chlorine-terminated silicon (100) in the 2×1 reconstruction (one Cl at each end of every dimer), one impact of a neutral 25 eV Xe atom, incident along the surface normal, on a trajectory passing 1.91 Å from the Si atom 1.2 Å below the top and 0.14 Å from the Si atom 2.5 Å below the top, substrate at 0 K
functional: PBEsol on r2SCAN geometries
remark: not checked against measurements; not converged with the k-mesh; a longer run might end differently; one trajectory, not a mean
lasting energy change of the relaxed slab holding the Xe and whatever left it, at rest, relative to the untouched slab and the free projectile: 6.75 eV

low-density amorphous InGaZnO4 (5.53 g/cm³), Ga atom (bonded to 4 O; 3.78 Å from the defect) at interstitial H (charge +1; as a hydroxyl; nearest metals Ga at 2.3 Å, Zn at 2.4 Å, Zn at 2.5 Å, Zn at 2.5 Å and Ga at 2.9 Å)
functional: LAK on r2SCAN geometries
remark: such values missed their lab check; a learned potential made the glass
⁷¹Ga C_Q: 23.9 MHz

Si2W (I4/mmm), N_i migration, at the energy maximum along the (001) in-plane migration path, 2 Si and 2 W around N
functional: DFT-r2SCAN
shortest N-Si interatomic distance: 1.74 Å
shortest N-W interatomic distance: 1.97 Å
shortest distance from N to any Si site of the undistorted host lattice: 1.43 Å
N jump distance: 1.15 Å

amorphous phase of In-Ga-Zn-O with 1:1:4 cation stoichiometry, O atom (bonded to 1 In, 1 Ga and 1 Zn; 3.35 Å from the defect) at an O vacancy (charge 0; the missing O was bonded to 1 In, 1 Ga and 2 Zn; nearest metals Ga at 1.6 Å, Zn at 1.7 Å, In at 2.1 Å, Zn at 2.6 Å and Ga at 3.3 Å)
functional: LAK on r2SCAN geometries
remark: such values missed their lab check; a learned potential made the glass
C_Q(¹⁷O): 4.67 MHz

clean TiN(100), surface Ti atom (bonded to 5 N, and to Cl of the adsorbate; 0.1 Å above the adsorbate-free surface's top heavy atom) beside the adsorbed product of the step TaCl5 → TaCl4* + Cl*, at a coverage of 0.86/nm²
functional: r2SCAN+rVV10
remark: the product may have lower forms
shortest Ti-N bond distance: 2.11 Å
d_max(Ti–N): 2.20 Å
length of the Ti-Cl bond to the adsorbed species: 2.34 Å

IrO2 (P42/mnm), Sb migration by the vacancy mechanism, on Ir's site, paired with a vacancy of Ir, rich limits set by the pure elements or spontaneous vacancies, ignoring other compounds
functional: DFT-r2SCAN
remark: this method missed its lab check; a structure wasn't relaxed in its final electronic state; diffusion in real samples may be far faster
Ir-rich activation energy for diffusion via equilibrium vacancies: 8.61 eV
O-rich activation energy for diffusion via equilibrium vacancies: 5.75 eV

bixbyite In2O3, Zr at the In position neighboring an O interstitial, 0 charge state, spin-1/2, at the In site with 6 O neighbors at an average distance of 2.19 Å, near-C1 symmetry
functional: r2SCAN on HSE06 geometries
remark: this charge is never the stable one
total spin population on the In atoms: -0.01 electrons
total spin population on the O atoms: 1.03 electrons
total spin population on the Zr atoms: -0.02 electrons

amorphous ZrSiO4, one N2 molecule, at one cell's bottleneck, in a ring of 5 Zr, 4 Si and 9 O atoms, centred 1.87 Å from the nearest atom of the undisturbed glass, closest contact N to O 2.45 Å
functional: r2SCAN+rVV10
remark: not checked against measurements; a learned potential made the glass; bonds of the glass change
permeation energy barrier ΔE_perm (top of the easiest pathway through the glass, with the free gas as zero): 1.29 eV
diffusion activation energy E_D (maximum along the most favourable pathway through the glass, measured from the most stable site): 1.07 eV
zero-point contribution to the permeation barrier: 0.05 eV

Ru (P63/mmc), random distribution of Hf on the Ru sublattice, N_defects/N_sites = 12.0/100
functional: DFT-PBEsol
Fermi-level DOS per atom: 0.85 states/(eV atom)

the Σ9 (552)/(-1-12)[1-10] asymmetric tilt grain boundary in bcc Ta
functional: DFT-PBEsol
remark: the same calculation in r2SCAN missed its lab check; may depend on the cell's size
grain boundary formation energy: 1.402 J/m²

NbSi2 (P6222), C40 structure, (0001)[01-10] shear, all other stress components relaxed
functional: RPBE
Cauchy shear stress at 1.4% shear strain: 1.83 GPa
Cauchy shear stress at 3.5% shear strain: 4.55 GPa
Cauchy shear stress at 7% shear strain: 8.96 GPa
Cauchy shear stress at 10.5% shear strain: 13.1 GPa
Cauchy shear stress at 14% shear strain: 16.6 GPa
Cauchy shear stress at 17.5% shear strain: 19.3 GPa

NiSi (Pnma), defect complex of Ge_Si with off-centre O_Ni, MnP prototype, 96-site cell, pair distance d = 4.56 Å vs 3.48 Å between their ideal sites, no host neighbors in common, O 3-fold coordinated by Si
functional: DFT-r2SCAN
shortest O-Si interatomic distance: 1.74 Å
offset Δr(O) from the lattice site: 1.14 Å

hydroxylated monoclinic HfO2(-111), with 2.3 terminal OH and 2.3 bridging OH per nm², band of the bend of OH bonded to two Hf (the highest in wavenumber of 3 such; 2 modes per cell) at the reacting site before the step O-H* + HfCp2Cl2 → O-Hf(C5H5)2Cl* + HCl, 1.3 nm² cell
functional: DFT-PBEsol
remark: such values missed their lab check in r2SCAN+rVV10; other bonds also changed, which the equation doesn't show
ω_harm (intensity-weighted mean): 805 cm^-1

beta-Ga2O3 (C2/m), C at the O position neighboring Sn at the Ga position, defect charge 0, electron spin 1/2, Ga site with 6 bonds to O averaging 2.00 Å plus O site with 3 bonds to Ga averaging 1.87 Å, symmetry close to Cs
functional: PBEsol on HSE06 geometries
remark: this charge is never the stable one
total spin population on the C atoms: 0.77 electrons
total spin population on the Ga atoms: 0.03 electrons
total spin population on the O atoms: 0.20 electrons
total spin population on the Sn atoms: 0.01 electrons

a shorted capacitor of wurtzite Al0.86Sc0.14N (0001) between Al(111) electrodes, 8 cation planes thick, ordered alloy with zigzag chains of the rarer cation, fcc Al strained to fit the film, abrupt single-domain model, planes counted from the interface that the polarization points away from
functional: r2SCAN+rVV10
remark: not checked against measurements; an electrode reconstructed
Fermi-level density of states of cation layer 1: 0.0069 per eV per cation
Fermi-level density of states of cation layer 2: 0.00099 per eV per cation
Fermi-level density of states of cation layer 3: 0.00012 per eV per cation
Fermi-level density of states of cation layer 4: 2.6e-05 per eV per cation
Fermi-level density of states of cation layer 5: 7.9e-05 per eV per cation
Fermi-level density of states of cation layer 6: 0.00041 per eV per cation

clean InP(110), reaction Sb(CH3)3(g) → Sb(CH3)2* + CH3* (dissociative adsorption; Sb(CH3)2 goes to the P atom and CH3 to the In atom) at two top atoms that face each other across a trough (bare In and bare P), 1.47 nm² cell
functional: r2SCAN+rVV10
remark: this method missed its lab check on barriers
E_act (adsorbed reactants → TS): 1.16 eV
ΔE‡ relative to separated reactants: 0.05 eV
reverse barrier height: 0.72 eV

gas-phase protolysis Ru(CH2CHCH2)2(cod) + HI → Ru(CH2CHCH2)(cod)I + CH3CHCH2, cod: 1,5-cyclooctadiene
functional: ωB97M-V//ωB97X-D3(BJ)
remark: this method missed its lab check on activation energies
singlet TS enthalpy at 298 K with respect to the isolated reactants (step 1 of 2): 41.1 kJ mol⁻¹

Ge/Ti-codoped ZrO2 in the antipolar Pbca phase, 3.12 cation% Ge and 3.12 cation% Ti, fully relaxed, single Zr30GeTiO64 SQS
functional: DFT (LDA)
remark: not checked against measurements
shortest axis of the pseudocubic unit cell: 4.972 Å
length of the middle pseudocubic axis: 5.015 Å
pseudocubic long-axis length: 5.187 Å

amorphous phase of In-Ga-Zn-O with 5:1:3 cation stoichiometry, Zn atom (neighbours O at 1.99, 2.03, 2.04 and 2.21 Å; H at 1.66 Å; nearest metal In at 2.99 Å; 1.66 Å from the defect) at an O vacancy holding one H (charge -1; as H on metal; the missing O was bonded to 3 In and 1 Zn; nearest metals In at 1.6 Å, In at 2.0 Å, Zn at 2.1 Å, In at 2.7 Å and In at 3.4 Å)
functional: r2SCAN ΔSCF
remark: not checked against measurements; a learned potential made the glass; it may ionize in a larger cell; metals trap two of the electrons, and in HSE06 such forms are almost never as stable as charge +1; without the cell's charged background, about 0.2 eV higher per unit of positive charge
zinc 2p core-level binding energy minus its mean value in the film without defects: -0.27 eV

α-cristobalite SiO2(101) with 4.9 single silanols per nm², C atom (in C3H9O4Si; bonded to 3 H and C) of the adsorbed product of the step O-SiHMe(OEt)* + O3 → O-SiH(OEt)(OOOMe)* (earlier: SiHMe(OEt)2 binds at O-H and loses OEt as EtOH), coverage 0.61 per nm²
functional: HSE06 ΔSCF on r2SCAN+rVV10 geometries
remark: not checked against measurements; the product may have lower forms
core-level C 1s binding-energy shift (relative to C bonded to 3 H and C in gaseous SiHMe(OEt)2): -0.15 eV

adsorbed SiCl4 on the silicon-terminated (111) surface of C54-phase TiSi2 already bearing 10.3 chlorine adatoms per square nanometer, cell cross-section 1.36 nm^2
functional: r2SCAN+rVV10//rev-vdW-DF2
remark: the same calculation in rev-vdW-DF2 missed its lab check on clean surfaces; the surface itself rearranges; the layer rearranges into a lower form than its reference; an adsorbed state may be short-lived; the layer has a lower arrangement that the search missed; may include a further rebuilding of the surface
E_ad (negative = bound): -0.42 eV
weakening of adsorption relative to the clean surface (positive if weaker): -0.03 eV

gas-phase conversion of NbHCl4 to NbH2Cl3 via protonolysis by H2 with release of HCl
functional: ωB97M-V//ωB97X-D3(BJ)
remark: this method missed its lab check on activation energies
activation enthalpy at 298 K relative to the separated reactants on the singlet surface: 123.5 kJ mol⁻¹

VN (P-6m2), interstitial Si
functional: DFT-r2SCAN
q_Bader(Si): 1.82 e
local magnetic moment on Si: 0 Bohr magnetons
relaxation volume ΔV_rel: 15.0 Å3
shortest Si-N interatomic distance: 1.69 Å

diamond (C), substitutional Cr atom, charge -1, spin 1/2, about D2d symmetry, nucleus: C with 3 C at 1.50 Å and 1 Cr at 1.78 Å, 1.78 Å from the atom with the most spin, mean of 4 alike
functional: DFT-HSE06
carbon-13 contact hyperfine coupling: -17.5 MHz
dipolar ¹³C hyperfine coupling constant T (A∥ = a_iso + 2T): 0.55 MHz
site spin magnetisation (Voronoi-cell integration): -0.007 electrons
PAW-sphere s spin population of the atom: -0.003 electrons
atomic p spin population ρ_p (PAW sphere): -0.019 electrons

Si vacancy defect near the (001) Si/Si2N2O interface, d = 2.1 Å into Si from interface 2, 4 bonded Si neighbours
functional: DFT-HSE06
remark: one site in one model; one charge is only metastable; this method missed its lab check
E(0/-1) − E_V, with E_V of amorphous Si2N2O: 2.93 eV
(0/-1) charge transition level below the CBM of amorphous Si2N2O: 2.08 eV

amorphous phase of In-Ga-Zn-O with 1:3:6 cation stoichiometry, O atom (bonded to 1 In, 1 Ga and 1 Zn; 1.97 Å from the defect) at interstitial H (charge +1; as a hydroxyl; nearest metals Zn at 2.4 Å, Zn at 2.4 Å, Zn at 2.6 Å, Ga at 2.8 Å and Zn at 2.8 Å)
functional: HSE06 on r2SCAN geometries
remark: such values missed their lab check; a learned potential made the glass; includes a lasting rearrangement of the glass
C_Q(¹⁷O): 3.62 MHz

the reaction H2* + Br* → HBr* + H* on Si-terminated Mo5Si3(110)
functional: rev-vdW-DF2
remark: this method missed its lab check; DFT didn't follow the whole path
E_TS − E_IS, with the reactants adsorbed separately as the initial state: 1.52 eV

Ge(111) with one Br on each top Ge atom, etch step (*Ge)3GeBr + H2O(g) + H2O(g) → (*Ge)3Ge(OH) + HBr(g) + H2O(g) (H2O replacing Br, with a second H2O as the proton's relay), 1.25 nm^2 surface supercell
functional: transition-state theory on HSE06-D3(BJ)//r2SCAN+rVV10
remark: r2SCAN+rVV10 missed its lab check on barriers; a higher saddle may lie on the way
log10 k (k in s⁻¹) at 25 °C, starting from the adsorbed state: -13.9
log10 k (k in s⁻¹) at 250 °C, starting from the adsorbed state: -4.5
log10 k (k in s⁻¹) at 600 °C, starting from the adsorbed state: 0.4

Ni2Si deposition via 2 Ni(PF3)4(g) + 4 SiHCl3(g) → Ni2Si(s) + 3 SiCl4(g) + 8 PF3(g) + 2 H2(g)
functional: ωB97M-V with measured sublimation enthalpies and rev-vdW-DF2's formation energy of the solid
remark: this method missed its lab check
heat of reaction at 298 K (ΔH): 0.38 eV

zinc-blende CdS, Bi at the S position
functional: DFT-r2SCAN
remark: this charge state isn't settled
Q_Bader(Bi), q = +2: 0.18 e

wurtzite ZnO (P63mc), Li on Zn's site, charge -1, C3v symmetry
functional: PBEsol at r2SCAN's lattice
⟨d(Li–O)⟩ over 4 O neighbors of the defect Li: 1.971 Å

gaseous TeMePh, name: methyl(phenyl)tellurium
functional: ωB97M-V//ωB97X-D3(BJ)
remark: not checked against measurements; the ion is at best metastable
EA_ad (anion is a loosely bound fragment complex): -0.01 eV
vertical detachment energy of the anion (weakly bound fragments): 2.12 eV